{"formula": "4H-SiC", "case": "point defect Be(Si), 4H polytype, charge 0, spin 1, on the hexagonal site of Si, about Cs symmetry, nucleus: Si with 4 C at 1.87 to 1.90 Å, 1.87 Å from the atom with the most spin, mean of 2 alike, the higher in isotropic coupling's size of 2 such", "xc": "DFT-HSE06", "remark": "the isotropic part lacks core polarization", "weakest principal silicon-29 hyperfine coupling [MHz]": 11.0, "middle principal silicon-29 HFC value by magnitude [MHz]": 13.7, "²⁹Si HF tensor principal value A_ii (largest in magnitude) [MHz]": 14.5}